{"formula": "bare Cu(111)", "case": "reaction [C6H6N]* + Ru(dmpd)2 → dmpd* + [C6H6N]Ru(dmpd) (Ru(dmpd)2 = bis(2,4-dimethylpentadienyl)ruthenium) at a full inhibitor layer of aniline (bound by aniline → C6H6N* + ½ H2; 5.4 per nm²), less one molecule per cell,, 1.48 nm² cell", "xc": "rev-vdW-DF2//r2SCAN+rVV10", "remark": "not checked against measurements; a surface atom is drawn up, over an unknown barrier", "ΔE, separated reactants → separated products [eV]": 3.30}
{"formula": "bare C54-TiSi2(001)", "case": "H2O adsorbed on a full inhibitor layer of 3-hexyne (bound by hexyne → C6H9* + H*; 2.6 per nm²), 1.57 nm² cell, gas at 10 Pa", "xc": "transition-state theory on optB88-vdW//r2SCAN+rVV10", "remark": "r2SCAN+rVV10 missed its lab check on layers' densities and losses; the slab has a lower form", "log10 θ_mol,eq (fractional, non-reactive) at 250 °C": -9.6}
{"formula": "surface-chlorinated (-111)-oriented monoclinic HfO2 carrying 2.3 terminally bound and 6.9 bridge-bonded Cl per nm²", "case": "reaction Cl* + MoF6 → F* + MoF5Cl, at a gas pressure of 10 Pa, in a 1.31 nm² simulation cell", "xc": "transition-state theory on rev-vdW-DF2//r2SCAN+rVV10", "remark": "this method missed its lab check on sticking probabilities; includes the strain of a crowded layer; the saddle covers only part of the step", "Arrhenius activation energy of the reaction from the adsorbed state at 250 °C [eV]": 0.94, "log10 of the forward rate constant from the adsorbed state (s⁻¹) at 250 °C": 1.3, "log10 of the reverse rate constant in s⁻¹ at 250 °C": 0.7, "decadic logarithm of the reaction probability per incident molecule at 250 °C": -12.6}
{"formula": "amorphous Si3N4 with 4.3×10¹⁴ cm⁻² NH2 and 4.3×10¹⁴ cm⁻² NH", "case": "reaction [C2H4S2]H* + Hf(NMe2)4 → [C2H4S2]Hf(NMe2)3* + HNMe2 (Hf(NMe2)4 = tetrakis(dimethylamido)hafnium) at a full inhibitor layer of 1,2-ethanedithiol (bound by ethanedithiol + NH2* → C2H5S2* + NH3; 3.4 per nm²), at a gas pressure of 10 Pa, in a 1.16 nm² simulation cell", "xc": "transition-state theory on ωB97M-V//r2SCAN+rVV10", "remark": "not checked against measurements; its edge-sharing tetrahedra may be unusually reactive; one patch of a glass that a learned potential made; the reference layer relaxed to a lower form; the slab has a lower form; with estimated vibrations", "EA (Arrhenius) for volatile product desorption at 250 °C [eV]": 0.68, "log10(k_des/s⁻¹) of the gaseous product at 250 °C": 12.3}
{"formula": "TiN(111) capped by 1 ML O in the next-layer N positions, with one in three O bearing H", "case": "reaction Ru(PhEt)(Et-chd) → C16H21Ru* + H* (by C-H scission; Ru(PhEt)(Et-chd) = (1-ethyl-1,4-cyclohexadiene)(ethylbenzene)ruthenium), lateral cell area: 0.93 nm²", "xc": "r2SCAN+rVV10", "H–O bond length of the newly formed bond in the product [Å]": 0.97, "C–O bond length of the newly formed bond in the product [Å]": 1.40}
{"formula": "OH-terminated amorphous SiO2 (4.1 OH nm⁻²)", "case": "reaction RuCpEt(CO)2 → Ru(C5H5)Et(CO)* + CO (RuCpEt(CO)2 = dicarbonyl(cyclopentadienyl)(ethyl)ruthenium) at a full inhibitor layer of bis(dimethylamino)dimethylsilane (bound by SiMe2(NMe2)2 + H* → SiC4H12N* + C2H7N; 2.1 per nm²), less one molecule per cell,, lateral cell area: 1.45 nm²", "xc": "HSE06-D3(BJ)//r2SCAN+rVV10", "remark": "not checked against measurements; from a constrained structure, not a true saddle; one patch of a glass that a learned potential made; the reference layer relaxed to a lower form; the slab has a lower form", "ΔETS (vs. separated reactants) [eV]": 1.82, "activation barrier relative to the adsorbed state [eV]": 2.66, "ΔETS = ETS(with inhibitor) − ETS(without inhibitor), best site on each surface [eV]": 0.52}
{"formula": "bare cubic TaN(100), distorted", "case": "reaction [C2H3O2]* + Ta(NMe2)5 → NMe2* + [C2H3O2]Ta(NMe2)4* (Ta(NMe2)5 = pentakis(dimethylamido)tantalum) at a full inhibitor layer of acetic acid (bound by AcOH → C2H3O2* + ½ H2; 5.2 per nm²), less one molecule per cell,, 1.54 nm² cell", "xc": "optB88-vdW//r2SCAN+rVV10", "remark": "not checked against measurements; from a constrained structure, not a true saddle; its electronic state is in doubt; the ideal slab's distortion is peculiar to this cell", "ΔETS (vs. separated reactants) [eV]": 1.81, "activation barrier relative to the adsorbed state [eV]": 3.17}
{"formula": "disordered RuO2 layer on Ru(0001), with 3.8 OH per nm² (a model of ruthenium's native oxide), carrying the product of O-H* + RuO4 → O-RuO3(OH)*", "case": "reaction RuO3(OH)* + H2 → RuHO2(OH)2*, at a gas pressure of 10 Pa, in a 1.57 nm² simulation cell", "xc": "transition-state theory on r2SCAN+rVV10", "remark": "not checked against measurements; one patch of a glass that a learned potential made; the reference surface relaxed to a lower form; the surface rearranged as it relaxed; with estimated vibrations", "lg(A/s⁻¹) for the forward reaction of the adsorbed reactant, T = 250 °C": 12.8, "log10 of the forward rate constant from the adsorbed state (s⁻¹) at 250 °C": 2.1}
{"formula": "bare Ru(0001)", "case": "reaction HfCl4 → HfCl3* + Cl* at a full inhibitor layer of 1-octanethiol (bound by OctSH → C8H17S* + ½ H2; 5.7 per nm²), less one molecule per cell,, 1.57 nm² cell, gas at 10 Pa", "xc": "transition-state theory on optB88-vdW//r2SCAN+rVV10", "remark": "not checked against measurements; from a constrained structure, not a true saddle; the reference layer relaxed to a lower form; the top may be a constrained point on the way into the layer; with estimated vibrations", "base-10 logarithm of the per-site net rate in s⁻¹ at 150 °C, assuming no competing reactions": -13.2, "base-10 logarithm of the per-site net rate in s⁻¹ at 250 °C, assuming no competing reactions": -10.8, "base-10 logarithm of the per-site net rate in s⁻¹ at 350 °C, assuming no competing reactions": -9.1}
{"formula": "AlN(0001), with NH2 on three in four of the top Al atoms and NH3 on the rest, carrying the product of Ru(PhEt)(Et-chd) → Ru(PhEt)* + Et-chd", "case": "H2 adsorbed, 1.00 nm² cell", "xc": "optB88-vdW//r2SCAN+rVV10", "remark": "not checked against measurements; includes a rearrangement of the surface; the polar slab has an unscreened field; the precursor's own reaction is doubtful", "molecular E_ads, negative for exothermic adsorption [eV]": -0.18}
{"formula": "clean (110) facet of W", "case": "reaction [C8H17S]* + HfCl4 → Cl* + [C8H17S]HfCl3* at a full inhibitor layer of 1-octanethiol (bound by OctSH → C8H17S* + ½ H2; 6.1 per nm²), less one molecule per cell,, at a gas pressure of 10 Pa, in a 1.48 nm² simulation cell", "xc": "transition-state theory on optB88-vdW//r2SCAN+rVV10", "remark": "not checked against measurements; from a constrained structure, not a true saddle; the top may be a constrained point on the way into the layer; with estimated vibrations", "log10 of the forward rate constant from the adsorbed state (s⁻¹) at 250 °C": -1.0}
{"formula": "wurtzite CoO(0001) with 5.7 bridging OH per nm² (a model of cobalt's native oxide), carrying the product of MoOF4 → MoOF3* + F*", "case": "reaction MoOF3* + H2 → MoHOF2* + HF, at a gas pressure of 10 Pa, in a 1.40 nm² simulation cell", "xc": "transition-state theory on rev-vdW-DF2//r2SCAN+rVV10", "remark": "not checked against measurements; its electronic state is in doubt; the precursor's own reaction is doubtful; this method nearly closes the oxide's gap", "EA (Arrhenius) for volatile product desorption at 250 °C [eV]": 0.37, "log10(k_des/s⁻¹) of the gaseous product at 250 °C": 12.5}